{"compound": "low quartz (silica)", "system": "(0001) surface, film 9.1 angstroms in thickness", "method": "PBEsol", "average distance from each atom to its closest neighbor [angstrom]": 1.593, "slab thickness between the outermost nuclei [angstrom]": 8.165, "shortest interatomic distance [angstrom]": 1.520}
{"compound": "tetradymite-type Sb2SeTe2", "space_group": "R-3m", "system": "sheet, 1 layer", "method": "HSEsol", "ionisation energy [eV]": 5.23}
{"compound": "CuGaAl", "space_group": "F-43m", "method": "PBEsol", "remark": "without LO-TO splitting", "highest Γ-point phonon frequency [cm⁻¹]": 265}
{"compound": "trigonal CV2", "space_group": "P-3m1, trigonal", "system": "neutral Va_C, periodic cell with 27 atoms", "method": "PBEsol", "mean radial displacement of the defect's first coordination shell (positive outward) [angstrom]": 0.064, "maximum displacement of a host atom from its unrelaxed position [angstrom]": 0.068}
{"compound": "rutile germanium dioxide", "system": "N_O, site fraction 1/16", "method": "optB88-vdW", "net spin magnetisation per cell [Bohr magnetons]": 1, "largest single-site spin moment (m_max) [Bohr magnetons]": 0.726}
{"compound": "rhombohedral antimony telluride (Sb2Te3)", "space_group": "R-3m, rhombohedral", "system": "two-dimensional structure, 2 layers thick", "method": "LDA", "electron affinity (EA) [eV]": 4.57}
{"compound": "rhombohedral NbSSe", "space_group": "R3m, rhombohedral", "method": "rev-vdW-DF2", "enthalpy of formation [eV atom⁻¹]": -1.05}
{"compound": "CuPt-ordered GaAs0.5Sb0.5", "system": "Si_As, site fraction 1/7", "method": "PBE", "density of states within about 0.4 eV of the Fermi energy [states/eV per atom]": 0.128}
{"compound": "NbSiC2", "space_group": "P3m1", "method": "AM05", "density of states within about 0.4 eV of the Fermi energy [states/eV per atom]": 0.365}
{"compound": "monoclinic PtPdGeSi", "space_group": "P2_1/m, monoclinic", "system": "(010) surface, film 7.2 angstroms in thickness", "method": "PBEsol", "electron work function [eV]": 4.63}
{"compound": "CsI3", "space_group": "Pnma", "system": "(001) surface, 10.5 Å film", "method": "PBE", "ionisation energy [eV]": 6.04}
{"compound": "B1 lead sulfide", "system": "(110) surface, film 8.5 angstroms in thickness", "method": "HSE06", "electron affinity (EA) [eV]": 3.06, "lab value": "PbS (Fm-3m): electron affinity = 4.6 eV (300 K)"}